Crystal & Symmetry & Functional & Equilibrium volume V_0 from ML force field relaxation only (no DFT relaxation) [Å3/atom] & Formation energy from a machine-learning potential on its own relaxed structure without DFT relaxation [eV per atom] & MLIP energy above competing phases (MLIP-relaxed structure, no DFT relaxation) [meV/atom] \\
\hline
Y2InAs & Cmcm & a learned potential, on a structure that the potential relaxed and DFT didn't & 25.81 & -1.143 & 40 \\
Li2Ca5B2N6 & P2/m & a learned potential, on a structure that the potential relaxed and DFT didn't & 13.59 & -1.018 & 65 \\
KLi6AsSe2 & R-3m & a learned potential, on a structure that the potential relaxed and DFT didn't & 17.74 & -1.160 & 37 \\
Li2SrVN3 & C2/m & a learned potential, on a structure that the potential relaxed and DFT didn't & 13.62 & -0.889 & 110 \\
Ti2Fe2Ru2SnSb & R-3m & a learned potential, on a structure that the potential relaxed and DFT didn't & 14.48 & -0.397 & 82 \\
OsTcP3O12 & R-3 & a learned potential, on a structure that the potential relaxed and DFT didn't & 12.86 & -1.943 & 14 \\
TbMnCrO6 & Cmcm & a learned potential, on a structure that the potential relaxed and DFT didn't & 10.83 & -2.335 & 124 \\
ScMnSb & P-62m & a learned potential, on a structure that the potential relaxed and DFT didn't & 19.57 & -0.602 & 107 \\
Hg2HfF8 & Cc & a learned potential, on a structure that the potential relaxed and DFT didn't & 12.15 & -2.656 & 21 \\
Sr4IrO7 & P-42_1m & a learned potential, on a structure that the potential relaxed and DFT didn't & 17.72 & -1.939 & 493 \\
Sr2Fe3O4Cl2 & I4/mmm & a learned potential, on a structure that the potential relaxed and DFT didn't & 17.99 & -2.106 & 116 \\
CuBe3S4 & I-42m & a learned potential, on a structure that the potential relaxed and DFT didn't & 15.02 & -0.946 & 105 \\